Calculated properties

With rev-vdW-DF2, we obtain for SiH3SiHSiH3 adsorbed on Si-terminated NbSi2(10-12) precovered with 13.7 Si per nm² (1.53 nm² cell) (remark: this method missed its lab check on clean surfaces; an adsorbed state may be short-lived; the layer has a lower arrangement that the search missed) a ΔΔE_ads vs. clean surface (positive = weaker binding) of 0.69 eV.
With r²SCAN + harmonic transition-state theory, we obtain for nitrogen interstitial migration in AlTi2C [P6_3/mmc] (along [001], the slowest diffusion direction) (remark: not checked against measurements; most of the impurity would be trapped at vacancies, so a measured diffusivity would be lower; reaching this path from the most stable site may cost more) a common logarithm of the diffusion constant in m² s⁻¹ at 100 °C of -54.2, a common logarithm of the diffusion constant in m² s⁻¹ at 400 °C of -32.2, a common logarithm of the diffusion constant in m² s⁻¹ at 800 °C of -22.1, a diffusion activation energy Q (from the slope of the Arrhenius plot at 400 °C) of 3.64 eV and a log10 of the diffusion pre-exponential factor D0 (m²/s) at 400 °C of -5.0.
With hybrid DFT (HSE06), we obtain for ruthenium at an interstitial site (Ru_i) in AlInP2 [P-4m2] (atoms exchanged with reservoirs of the pure elements) (remark: a lower state may be missing; a hybrid suits this metal reservoir poorly; not checked against measurements) a defect formation energy at mid-gap of 2.30 eV, a most stable charge state with the Fermi level at midgap of 0.00 e, a charge-state +2 formation energy (EF at the VB maximum) of 0.71 eV, a charge-state +1 formation energy (EF at the VB maximum) of 1.24 eV, a charge-state 0 formation energy (EF at the VB maximum) of 2.30 eV and a charge-state -1 formation energy (EF at the VB maximum) of 4.21 eV.
With r²SCAN with semicore states, we obtain for an In atom (bonded to 6 O at 2.08 to 2.38 Å) in amorphous In2O3 (defect-free, melt-quenched sample 6) (remark: such values missed their lab check, which had only other elements; a learned potential made the glass) a ¹¹⁵In NMR quadrupolar coupling parameter C_Q of -266 MHz.
Calculations on a Ga atom (bonded to 4 O; 3.71 Å from the defect) at interstitial H (charge -1; as a hydroxyl; nearest metals Zn at 2.3 Å, Ga at 2.4 Å, Ga at 2.5 Å, Ga at 2.7 Å and Ga at 2.8 Å) in amorphous Ga-Zn-O with Ga:Zn = 2:1 with DFT (r2SCAN) (remark: such values missed their lab check; a learned potential made the glass; metals trap two of the electrons; includes a lasting rearrangement of the glass) yield a NQCC C_Q for Ga-71 of 22.1 MHz and a ηQ of 0.51.
With DD-PBE0 on HSE06 geometries, we obtain for the vacancy–scandium complex (V_N–Sc_Al) in aluminum nitride (charge 0, spin 1/2, about Cs symmetry, nucleus: Al with 4 N at 1.87 to 1.90 Å, 5.35 Å from the atom with the most spin, mean of 2 alike) a ²⁷Al quadrupolar coupling constant of 2.06 MHz and a spin-up minus spin-down electron count in the atom's Voronoi cell of 0.008 electrons.
With PBEsol ΔSCF on r²SCAN+rVV10 geometries, we obtain for a surface Zr atom (bonded to 6 O, and to O of the adsorbate; 1.5 Å below the adsorbate-free surface's top heavy atom) beside intact adsorbed BuPO3H2 on hydroxylated m-ZrO2(-111) at a bridging OH coverage of 4.5 nm⁻² (coverage 0.75 × 10¹⁴ cm⁻²) (remark: its lab check passed, but had no case like this; its calibration, in a metal, may not carry over; at best metastable, as a reacted form is lower; less sure for a transition metal in a compound) a Zr 3d5/2 BE (vs. E_vac of the adsorbate-free surface, one-point calibration to experiment) of 185.68 eV.
With ωB97X-D3(BJ), we obtain for gaseous MnCp(C2H4)(CO)2⁺ (doublet, cation of: dicarbonyl(cyclopentadienyl)(ethylene)manganese) a maximum C–Mn–Cp angle of 120 deg and a C2H4-Mn-Cp angle of 130 degrees.
Calculations on a C atom (in C6H14N; bonded to H, N and 2 C; C-N 1.51 Å, C-C 1.53 Å) of the adsorbed product of the step SiH3(NiPr2) → SiH3* + NiPr2* on p(2×1)-O/W(110) (0.5 ML, threefold hollow) (coverage 0.88 × 10¹⁴ cm⁻²) with r²SCAN on r²SCAN+rVV10 geometries (remark: the product may have lower forms) yield an atoms-in-molecules (AIM) charge on C in the ground state of 0.34 e, a QTAIM charge of C in the presence of the core hole, including the hole's charge of -0.73 e and an adsorbate Bader electron gain in the core-hole state (overstates charge transfer) of 0.54.
With r²SCAN with half a core hole, we obtain for an O atom (neighbours In at 2.02 Å (which has 6 O), In at 2.07 Å (5 O), In at 2.14 Å (6 O)) in amorphous In-Ga-O with In:Ga = 2:1 (quenched, defect-free, sample ID 2, 1 eV broadening applied, energy calibrant: measured ZnO peak) (remark: such values missed their lab check; a learned potential made the glass) an oxygen K-edge XAS onset (0.25 Mb cross-section threshold) of 531.39 eV, an O K-edge XAS centroid (528–548 eV) of 538.58 eV, an O K-edge XANES peak energy (peak 1 of 3) of 532.8 eV, an O K-edge absorption peak energy (2nd of 3 peaks) of 537.0 eV and an O K-edge absorption peak energy (3rd of 3 peaks) of 540.3 eV.
With optB88-vdW//rev-vdW-DF2, we obtain for the reaction (CH3)2NNH2* → N(CH3)2* + NH2* on Ru(0001) precovered with 1.3 hfac per nm² (1.59 nm² cell, hfac: hexafluoroacetylacetonate) (remark: the same calculation in rev-vdW-DF2 missed its lab check on clean surfaces' barriers; any barrier to entering the layer is left out) a transition-state energy referenced to the vapor-phase reactant of -2.04 eV.
Calculations on Zn on Si's site in 4H-SiC [P63mc] (4H polytype, hexagonal (h) Si site, charge -1, 1 unpaired electron) with DFT (r2SCAN) (remark: rough, as its electronic state depends on the k-points) yield a minimum principal value of the onsite force-constant tensor Φii of the zinc atom of 8.4 eV/Å², a Zn self-force constant in the principal direction of intermediate stiffness of 13.5 eV/Å² and a largest eigenvalue of the on-site force-constant matrix of Zn of 14.3 eV/Å².
Calculations on an O atom (bonded to 2 In and 2 Zn; 3.66 Å from the defect) at an O vacancy with one H 3.0 Å away (charge -1; as H on metal; the missing O was bonded to 2 In and 1 Zn; the metals nearest to the vacant site are In at 1.4 Å, In at 2.4 Å, Zn at 2.6 Å, Ga at 3.1 Å and In at 3.7 Å) in InGaZnO4 in a low-density amorphous state at 4.75 g/cm³ with DFT (r2SCAN) (remark: such values missed their lab check; a learned potential made the glass; metals trap two of the electrons, and in HSE06 such forms are almost never as stable as charge +1) yield a ¹⁷O quadrupolar coupling constant C_Q of 2.43 MHz and a ηQ of 0.41.
With optB86b-vdW on r²SCAN geometries, we obtain for an yttrium-for-silicon substitution (Y_Si) in pentatitanium trisilicide [P6_3/mcm] (remark: not checked against measurements) a dissolution energy of Y with elemental bulk Y and Si as reference states of 5.06 eV.
With CCSD(T)//ωB97X-D3(BJ), we obtain for the gas-phase ion-pair formation e⁻ + YCl3(NCMe) → YCl2(NCMe)⁺ + Cl⁻ + e⁻ (NCMe: acetonitrile) (remark: not checked against measurements) a thermodynamic energy threshold E_thr at 0 K of 7.40 eV.
With G0W0@ωB97X-D3(BJ)//ωB97X-D3(BJ), we obtain for gaseous Rh(O2CH)3 (name: tris(formato)rhodium) (remark: not checked against measurements) a binding energy of occupied level 13 counted down from the HOMO, degenerate levels counted once of 20.8 eV, a binding energy of occupied level 14 counted down from the HOMO, degenerate levels counted once of 21.0 eV, a binding energy of occupied level 15 counted down from the HOMO, degenerate levels counted once of 31.0 eV and a binding energy of occupied level 16 counted down from the HOMO, degenerate levels counted once of 34.2 eV.
Calculations on interstitial O near the a-HfO2/a-In3GaZn2O8 interface (a-In3GaZn2O8, distance to interface 2 = 4.3 Å, q = +2: bonds to 2 In + 2 Zn, q = -2: bonds to 3 In + 1 Zn) with hybrid DFT (HSE06) (remark: one site in one model) yield an integrated spin density in charge state -2 of 0.00 μ_B, a length of the shortest bond formed by the O atom, with In, charge state -2 of 2.072 Å and a partial charge of the oxygen atom from intrinsic atomic orbitals, charge state -2 of -0.95 e.
With RPBE//rev-vdW-DF2, we obtain for the reaction Ru(EtCp)2* → Ru(cyclo[C(CHCH3)CHCHCHCH])(EtCp)* + H* on Al-terminated RuAl(100) precovered with 4.3 C2H5 per nm² (simulation cell of 1.61 nm² in the surface plane) (remark: the reactant is unbound in this method, so this means little) an energy barrier for the surface reaction from the adsorbed initial state of 2.23 eV.
With ωB97M-V//ωB97X-D3(BJ), we obtain for gaseous AsMe(OtBu) (name: (tert-butoxo)(methyl)arsenic) (remark: not checked against measurements) an adiabatic IP of 6.98 eV.
Calculations on the reaction O-H* + O-Sn(NMe2)3* → (O)2Sn(NMe2)2* + HNMe2 (later ligand exchange; following O-H* + Sn(NMe2)4 → O-Sn(NMe2)3* + HNMe2; the grafted Sn is bonded to two O of the surface) on hydroxylated monoclinic HfO2(-111) surface with terminal and bridging OH densities of 2.3 and 2.3 nm⁻², respectively (1.31 nm² slab cell) with r²SCAN+rVV10 (remark: other bonds change too) yield a ΔE_ZPE of the reaction, with the products at infinite separation of -0.01 eV.
With r²SCAN on HSE06 geometries, we obtain for a cobalt-for-hafnium substitution (Co_Hf) in HZO [Pc] (polar orthorhombic phase, Hf and Zr in alternate (001) planes, charge 0, spin 5/2, about C1 symmetry, nucleus: O with 1 Co at 2.09 Å, 1 Hf at 2.10 Å and 2 Zr at 2.12 to 2.23 Å, 2.09 Å from the atom with the most spin) (remark: a lower, rearranged state exists; in a test radical the isotropic part was over 25% off the all-electron value) an a_iso(¹⁷O) of -10.8 MHz and an anisotropic ¹⁷O hyperfine coupling constant b (A∥ = a + 2b) of -4.21 MHz.
With HSE06 on r²SCAN geometries, we obtain for 4H-SiC (P63mc) with Ti on 2.78% of the Si sites (1.3×10²¹ cm⁻³) (periodic array of neutral dopants, site beside 4 C (quasi-cubic), at the undoped r2SCAN lattice, site symmetry 3m, no spin-orbit coupling) (remark: not checked against measurements; another form is close in energy, and other methods may prefer it; other states lie between the host-like edges) a calculated gap between occupied and unoccupied bands of the doped supercell at the sampled k-points of 3.035 eV.
With DFT (r2SCAN), we obtain for the hydrogen–sulfur complex (H_i–S_As) in CuAu-type GaInAs2 (In and Ga in alternate (001) planes (the real alloy is mostly random), charge 0, Cs symmetry, local vibrational mode: the 2nd highest of 5, a bend or wag of H across its bond to Ga) a fractional contribution of the defect's hydrogen atom to the kinetic energy of the mode of 0.99 and an angle of the mode eigenvector to the crystallographic c axis at the defect's hydrogen atom of 90 deg.
With hybrid DFT (HSE06), we obtain for a rhodium-for-gallium substitution (Rh_Ga) in luzonite-type AlGa3As4 (alloy with an ordered atomic arrangement) a zero-phonon energy for electron capture at a centre of charge 0 of 0.90 eV.
Calculations on the elementary step CH3CH2OH* → CH3CH2O* + H* on I-covered Mo(110) with 5.3 preadsorbed I atoms per nm² (simulation cell of 1.12 nm² in the surface plane) with r²SCAN+rVV10//rev-vdW-DF2 (remark: not checked against measurements; the layer rearranges into a higher form than its reference, and a lower one may exist) yield an energy change of the surface reaction, each species adsorbed on its own of -1.09 eV.
With r²SCAN+rVV10, we obtain for the Ga adatom on single-layer 1T-HfS2 (remark: may depend on the cell and k-mesh) a nearest-neighbor S distance at the saddle point of the minimum-barrier hop of 2.61 Å, a saddle-point height over the outermost atom of the clean surface, lowest-energy hopping path of 1.86 Å, a Bader charge at the transition state of the lowest-barrier hop of 0.69 e and an abs(ms) of the adatom from Hirshfeld partitioning, saddle point of the lowest-barrier hop of 0.00 μ_B.
With DFT (r2SCAN), we obtain for an O atom (neighbours In at 2.09 Å (which has 5 O), In at 2.15 Å (6 O), In at 2.15 Å (6 O); 3.99 Å from the defect) at interstitial H (charge -1; as H on metal; nearest metals Ga at 1.6 Å, Ga at 2.9 Å, In at 2.9 Å, In at 3.0 Å and Ga at 3.2 Å) in amorphous In-Ga-O with In:Ga = 3:1 (remark: not checked against measurements; a learned potential made the glass; usually not the lowest form at this charge; without the cell's charged background, about 0.2 eV higher per unit of positive charge; with the core hole its sign may differ) an initial-state O 1s core-level binding energy shift relative to the O average in the defect-free film of -0.36 eV and an initial-state O 1s core-level binding energy shift relative to the same atom in the defect-free structure of -0.70 eV.
With PW6B95-D3(BJ)//ωB97X-D3(BJ), we obtain for the gas-phase adduct of RuH2(PF3)3 with CH3CH2I preceding oxidative addition to form RuH2(C2H5)I(PF3)3 (in the singlet electronic state) (remark: not checked against measurements) a relative enthalpy at 298 K (vs. separated reactants) of -109.3 kJ/mol.
With r²SCAN+rVV10//rev-vdW-DF2, we obtain for the elementary step MoOI2* + * → MoI2* + O* on Mo5Si3(110) with Si termination (remark: the same calculation in rev-vdW-DF2 missed its lab check; the saddle has no imaginary mode on a rigid slab) an energy barrier for the surface reaction from the adsorbed initial state of 0.42 eV.
With DFT (r2SCAN), we obtain for vacancy-assisted palladium migration in purple plague [Fm-3m] (substituting for Al, as a complex with a vacant Al site) a QTAIM (Bader) net atomic charge of Pd at the saddle point of -0.95 e, a μ(Pd) at the transition state of 0 μ_B, a relaxation volume ΔV_rel at the transition state of 4.3 Å3, a minimum Pd-Al distance at the transition state of 2.51 Å and a minimum Pd-Au distance at the transition state of 2.67 Å.
Calculations on GaN in the NaCl (B1) structure containing 4.17% dysprosium on the metal sites (no applied stress, one SQS realization with cell contents Ga46Dy2N48) with HSE06 on r²SCAN+rVV10 geometries (remark: the same calculation in r2SCAN+rVV10 missed its lab check) yield an energy difference from the wurtzite phase, E − E_wurtzite of 890.8 meV per formula unit.
Calculations on wet-etch cleavage of the Si–As linkage in SiF3–AsH2 by OH⁻ in aqueous solution, a cluster model for arsenic-doped silicon (3 extra explicit H2O, [etchant] = 1 M, associative pathway) with PBE0-D3(BJ)/SMD//B3LYP-D4 (remark: this method missed its lab check; in ωB97M-V/SMD it lies below a neighboring minimum, so is no barrier from that side) yield a Gibbs energy ΔG of transition state 3 (hydrogen transfer step) with respect to infinitely separated reactants at 25 °C of -29.5 kJ/mol and a Gibbs free energy change at 25 °C from the separated reactants to transition state 4 (H-transfer step) of -24.6 kJ/mol.